With DFT (LDA), we obtain for vacancy-ordered double perovskite SnCs<sub>2</sub>Cl<sub>6</sub> (remark: doubtful) a hole mass (harmonic mean over directions) of 1.315 m_e.